Na6Cu7O14 [C2/m]
functional: r²SCAN
remark: the magnetic order is undecided
magnetic moment per atom: 0.04 μ_B/atom

AgIn15Sn16O56 [#166]
functional: r²SCAN
magnetic moment per atom: 0.00 μ_B/atom

CsSiCl2F3 [#5]
functional: r2SCAN+rVV10
magnetic moment per atom: 0.00 μ_B/atom

Y3Mn2Co4 [#141]
functional: r²SCAN
magnetic moment per atom: 1.09 μ_B/atom

ZrW2O8 [#2]
functional: r2SCAN+rVV10
magnetic moment per atom: 0.00 μ_B/atom

Ba2La3ZnS4 [#139]
functional: r²SCAN
remark: the magnetic order is undecided
magnetic moment per atom: 0.10 μ_B/atom

NdCo4B [#191]
functional: r²SCAN
remark: 4f moments left out; the magnetic order is undecided
magnetic moment per atom: 0.73 μ_B/atom
experiment: saturation moment per atom 0.967 μB (CeCo4B type, 4.2 K)

Nb2GaSi3 [C2]
functional: r²SCAN
magnetic moment per atom: 0.00 μ_B/atom

W2As4Te3Se [#160]
functional: optB86b-vdW
magnetic moment per atom: 0.00 μ_B/atom

V4CdC2 [P-3m1]
functional: r²SCAN
magnetic moment per atom: 0.00 μ_B/atom

Pt8Ga [#139]
functional: r²SCAN
magnetic moment per atom: 0.00 μ_B/atom

Zr3As2N2 [#164]
functional: GGA-PBEsol
magnetic moment per atom: 0.00 μ_B/atom

PbPr6O4(PO4)4 [P-1]
functional: HSE06
remark: 4f moments left out
magnetic moment per atom: 0.00 μ_B/atom

Lu2O2Se [P63/mmc]
functional: r2SCAN+rVV10
magnetic moment per atom: 0.00 μ_B/atom

NaTaNb12O33 [Pmmm]
functional: r²SCAN
magnetic moment per atom: 0.00 μ_B/atom

Ca4Ir7As6 [Im-3m]
functional: r²SCAN
magnetic moment per atom: 0.00 μ_B/atom

Ti2Nb2Sb2N3 [#164]
functional: r²SCAN
magnetic moment per atom: 0.00 μ_B/atom

Hf4InGaN2 [#59]
functional: r²SCAN
magnetic moment per atom: 0.00 μ_B/atom

Co5NiGeSi [#11]
functional: r²SCAN
magnetic moment per atom: 0.96 μ_B/atom

ZrSn2O6 [P42/mnm]
functional: HSE06
magnetic moment per atom: 0.00 μ_B/atom

ZrRu3Al2 [#65]
functional: r²SCAN
magnetic moment per atom: 0.00 μ_B/atom

Ba4Ga6O13 [#217]
functional: r²SCAN
magnetic moment per atom: 0.00 μ_B/atom

AgAlGeS4 [#7]
functional: HSE06
magnetic moment per atom: 0.00 μ_B/atom

LiSbO3 [#52]
functional: r2SCAN+rVV10
magnetic moment per atom: 0.00 μ_B/atom

MnAl [#141]
functional: r²SCAN
magnetic moment per atom: 1.50 μ_B/atom

ThScSi3Cl [Cmcm]
functional: r²SCAN
magnetic moment per atom: 0.00 μ_B/atom

Cs2InAsTe [#53]
functional: r2SCAN+rVV10
magnetic moment per atom: 0.00 μ_B/atom

Fe4Ir3Al [#71]
functional: r²SCAN
magnetic moment per atom: 1.78 μ_B/atom

CePt8 [P-31m]
functional: r²SCAN
magnetic moment per atom: 0.00 μ_B/atom

Ru3Zn [P21/m]
functional: r²SCAN
magnetic moment per atom: 0.00 μ_B/atom

LiSn2As2 [#166]
functional: r2SCAN+rVV10
magnetic moment per atom: 0.00 μ_B/atom

MgPt2Zn [#139]
functional: r²SCAN
magnetic moment per atom: 0.00 μ_B/atom